Q: What does r2SCAN+rVV10 give for the sodium uranium plutonium selenide Na2UPu2Se6 (C2/m)?
A: The average QTAIM atomic volume of Na is 9.7 Å³, the average QTAIM atomic volume of U is 20.9 Å³, the average QTAIM atomic volume of Pu is 21.5 Å³ and the average QTAIM atomic volume of Se is 37.7 Å³.

Q: What does r2SCAN meta-GGA give for the zirconium ruthenium oxide Zr3RuO (Cmcm)?
A: The average QTAIM atomic volume of Zr is 15.4 Å³, the average QTAIM atomic volume of Ru is 26.7 Å³ and the average QTAIM atomic volume of O is 11.1 Å³.

Task: estimate the r2SCAN meta-GGA result for intermetallic LaFe4Zn8 (I4/mmm).
Answer: average QTAIM atomic volume of La 21.2 Å³, average QTAIM atomic volume of Fe 13.8 Å³ and average QTAIM atomic volume of Zn 15.1 Å³

Q: What does r2SCAN meta-GGA give for the titanium aluminum antimonide Ti6AlSb2 (P-62m)?
A: The average QTAIM atomic volume of Ti is 13.5 Å³, the average QTAIM atomic volume of Al is 22.8 Å³ and the average QTAIM atomic volume of Sb is 30.7 Å³.

Task: estimate the r2SCAN meta-GGA result for the niobium aluminum boride Nb3AlB8 (P6/mmm).
Answer: average QTAIM atomic volume of Nb 11.6 Å³, average QTAIM atomic volume of Al 4.3 Å³ and average QTAIM atomic volume of B 8.8 Å³

Task: estimate the r2SCAN meta-GGA result for the calcium palladium nitride Ca4Pd2N (I4/mmm).
Answer: average QTAIM atomic volume of Ca 14.8 Å³, average QTAIM atomic volume of Pd 42.9 Å³ and average QTAIM atomic volume of N 18.3 Å³

Task: estimate the r2SCAN+rVV10 result for intermetallic LiCeBi2 (P4/nmm).
Answer: average QTAIM atomic volume of Li 3.8 Å³, average QTAIM atomic volume of Ce 24.0 Å³ and average QTAIM atomic volume of Bi 40.9 Å³

Task: estimate the r2SCAN meta-GGA result for intermetallic MoPd6Pt (Amm2).
Answer: average QTAIM atomic volume of Mo 13.4 Å³, average QTAIM atomic volume of Pd 14.8 Å³ and average QTAIM atomic volume of Pt 17.1 Å³

Q: What does r2SCAN meta-GGA give for ScAg8Zn2 (C2/m)?
A: The average QTAIM atomic volume of Sc is 11.2 Å³, the average QTAIM atomic volume of Ag is 18.5 Å³ and the average QTAIM atomic volume of Zn is 13.6 Å³.

Q: What does r2SCAN meta-GGA give for intermetallic La3Mg (Imm2)?
A: The average QTAIM atomic volume of La is 35.6 Å³ and the average QTAIM atomic volume of Mg is 30.1 Å³.

Task: estimate the r2SCAN meta-GGA result for Y2CoZnC (P4/mmm).
Answer: average QTAIM atomic volume of Y 15.9 Å³, average QTAIM atomic volume of Co 17.8 Å³, average QTAIM atomic volume of Zn 27.0 Å³ and average QTAIM atomic volume of C 13.7 Å³

Task: estimate the r2SCAN meta-GGA result for intermetallic HfAgZn11 (C2/m).
Answer: average QTAIM atomic volume of Hf 16.9 Å³, average QTAIM atomic volume of Ag 17.5 Å³ and average QTAIM atomic volume of Zn 14.4 Å³

Q: What does r2SCAN meta-GGA give for the scandium gold arsenide Sc2AuAs (Cmcm)?
A: The average QTAIM atomic volume of Sc is 11.3 Å³, the average QTAIM atomic volume of Au is 29.7 Å³ and the average QTAIM atomic volume of As is 30.1 Å³.

Q: What does r2SCAN meta-GGA give for the chromium arsenide Cr4As3 (Cm)?
A: The average QTAIM atomic volume of Cr is 11.7 Å³ and the average QTAIM atomic volume of As is 22.3 Å³.

Task: estimate the r2SCAN meta-GGA result for Hf3Zr5N2 (Ibam).
Answer: average QTAIM atomic volume of Hf 21.3 Å³, average QTAIM atomic volume of Zr 19.9 Å³ and average QTAIM atomic volume of N 12.1 Å³

Task: estimate the r2SCAN meta-GGA result for intermetallic La3Cu2Sn3 (Cmcm).
Answer: average QTAIM atomic volume of La 25.5 Å³, average QTAIM atomic volume of Cu 19.1 Å³ and average QTAIM atomic volume of Sn 31.1 Å³

Task: estimate the r2SCAN meta-GGA result for Hf2ZrNi2AuZn3 (Amm2).
Answer: average QTAIM atomic volume of Hf 14.3 Å³, average QTAIM atomic volume of Zr 14.2 Å³, average QTAIM atomic volume of Ni 17.7 Å³, average QTAIM atomic volume of Au 22.0 Å³ and average QTAIM atomic volume of Zn 14.9 Å³

Task: estimate the r2SCAN meta-GGA result for intermetallic Na2RaSn (Pmmn).
Answer: average QTAIM atomic volume of Na 13.7 Å³, average QTAIM atomic volume of Ra 43.9 Å³ and average QTAIM atomic volume of Sn 79.8 Å³

Task: estimate the r2SCAN meta-GGA result for intermetallic YMg3 (Pm-3m).
Answer: average QTAIM atomic volume of Y 23.4 Å³ and average QTAIM atomic volume of Mg 26.0 Å³

Q: What does r2SCAN meta-GGA give for the samarium cobalt silicide SmCoSi2 (Cmcm)?
A: The average QTAIM atomic volume of Sm is 17.4 Å³, the average QTAIM atomic volume of Co is 14.6 Å³ and the average QTAIM atomic volume of Si is 17.3 Å³.

Q: What does r2SCAN meta-GGA give for the scandium silver silicide Sc5Ag4Si6 (Immm)?
A: The average QTAIM atomic volume of Sc is 11.7 Å³, the average QTAIM atomic volume of Ag is 20.4 Å³ and the average QTAIM atomic volume of Si is 20.7 Å³.

Task: estimate the r2SCAN+rVV10 result for InSn5Se6 (C2/m).
Answer: average QTAIM atomic volume of In 22.2 Å³, average QTAIM atomic volume of Sn 23.3 Å³ and average QTAIM atomic volume of Se 29.8 Å³

Task: estimate the r2SCAN meta-GGA result for the calcium palladium copper phosphide CaPdCuP2 (I-4m2).
Answer: average QTAIM atomic volume of Ca 12.7 Å³, average QTAIM atomic volume of Pd 17.8 Å³, average QTAIM atomic volume of Cu 12.7 Å³ and average QTAIM atomic volume of P 18.5 Å³

Q: What does r2SCAN+rVV10 give for K2YSbSe4 (P2/m)?
A: The average QTAIM atomic volume of K is 21.3 Å³, the average QTAIM atomic volume of Y is 15.4 Å³, the average QTAIM atomic volume of Sb is 22.3 Å³ and the average QTAIM atomic volume of Se is 37.3 Å³.

Q: What does r2SCAN meta-GGA give for the rubidium beryllium oxide Rb6Be8O11 (P-1)?
A: The average QTAIM atomic volume of Rb is 25.6 Å³, the average QTAIM atomic volume of Be is 1.6 Å³ and the average QTAIM atomic volume of O is 18.1 Å³.

Q: What does r2SCAN+rVV10 give for Cs4H2BrCl (P2/m)?
A: The average QTAIM atomic volume of Cs is 41.6 Å³, the average QTAIM atomic volume of H is 21.9 Å³, the average QTAIM atomic volume of Br is 46.0 Å³ and the average QTAIM atomic volume of Cl is 39.6 Å³.

Q: What does r2SCAN meta-GGA give for Y3O2(SeO3)2Cl (Pnma)?
A: The average QTAIM atomic volume of Y is 12.6 Å³, the average QTAIM atomic volume of Se is 17.5 Å³, the average QTAIM atomic volume of Cl is 27.5 Å³ and the average QTAIM atomic volume of O is 14.4 Å³.

Task: estimate the r2SCAN+rVV10 result for Fr2HgI4 (P21/m).
Answer: average QTAIM atomic volume of Fr 46.4 Å³, average QTAIM atomic volume of Hg 27.5 Å³ and average QTAIM atomic volume of I 54.6 Å³

Q: What does r2SCAN meta-GGA give for intermetallic La3Ni4Sn2 (C2/m)?
A: The average QTAIM atomic volume of La is 23.4 Å³, the average QTAIM atomic volume of Ni is 17.5 Å³ and the average QTAIM atomic volume of Sn is 26.6 Å³.

Task: estimate the r2SCAN+rVV10 result for K3NbBr2Cl6 (C2/m).
Answer: average QTAIM atomic volume of K 22.6 Å³, average QTAIM atomic volume of Nb 10.7 Å³, average QTAIM atomic volume of Br 50.3 Å³ and average QTAIM atomic volume of Cl 30.9 Å³

Q: What does r2SCAN meta-GGA give for intermetallic Sr4Zn3In (Pmm2)?
A: The average QTAIM atomic volume of Sr is 24.5 Å³, the average QTAIM atomic volume of Zn is 38.7 Å³ and the average QTAIM atomic volume of In is 46.1 Å³.

Q: What does r2SCAN meta-GGA give for Heusler Ru2CrGe?
A: The average QTAIM atomic volume of Ru is 15.7 Å³, the average QTAIM atomic volume of Cr is 9.3 Å³ and the average QTAIM atomic volume of Ge is 12.3 Å³.